Computed values

| Compound | System | Theory | Remark | Result |
|---|---|---|---|---|
| reaction Ru(cymene)(chd)* → Ru(cyclo[C(C(CH3)2)CHCHC(CH3)CHCH])(chd)* + H* on Ru(0001) precovered with 3.8 NH per nm² | 1.59 nm² cell, chd: 1,3-cyclohexadiene, cymene: p-cymene | harmonic transition-state theory on RPBE//rev-vdW-DF2 | the barrier may be too high, as the path starts above the reactants' lowest state; may be too fast, as any rise to the separated fragments isn't counted; the reactant is unbound in this method, so this means little | log10 of the forward rate constant in s⁻¹ (200 °C) -6.8; log10 of the forward rate constant in s⁻¹ (300 °C) -3.3; log10 of the forward rate constant in s⁻¹ (400 °C) -0.9 |
| *AlHI$_2$ → *AlI$_2$ + *H on the Al/Ni-terminated NiAl(110) facet | - | harmonic transition-state theory on r2SCAN+rVV10//rev-vdW-DF2 | the same calculation in rev-vdW-DF2 missed its lab check on barriers | log10 of the forward rate constant in s⁻¹ (200 °C) 12.9; log10 of the forward rate constant in s⁻¹ (300 °C) 13.0; log10 of the forward rate constant in s⁻¹ (400 °C) 13.1; log10 of the backward rate constant in s⁻¹ (300 °C, per site at unit coverages) 11.3; log10 of the reaction probability per collision from the gas (300 °C) 0.0 |
| H-transfer step from adsorbed CH₂CHC(O)CHCHC to the Rh(211) surface, CH₂CHC(O)CHCHC* → CH₂CHC(O)CHCC* + H* | - | harmonic transition-state theory on optB88-vdW//rev-vdW-DF2 | the same calculation in rev-vdW-DF2 missed its lab check on barriers | log10 of the forward rate constant in s⁻¹ (200 °C) 5.9; log10 of the forward rate constant in s⁻¹ (300 °C) 7.3; log10 of the forward rate constant in s⁻¹ (400 °C) 8.2; log10 of the backward rate constant in s⁻¹ (300 °C, per site at unit coverages) 7.6 |
| reaction C2H6* → 2 CH3* on Si-terminated C49-TiSi2(021) (axes a < c < b) | - | harmonic transition-state theory on optB88-vdW//rev-vdW-DF2 | the same calculation in rev-vdW-DF2 missed its lab check on barriers | log10 of the forward rate constant in s⁻¹ (200 °C) -11.0; log10 of the forward rate constant in s⁻¹ (300 °C) -7.0; log10 of the forward rate constant in s⁻¹ (400 °C) -4.1; log10 of the backward rate constant in s⁻¹ (300 °C, per site at unit coverages) -13.5; log10 of the reaction probability per collision from the gas (300 °C) -18.6 |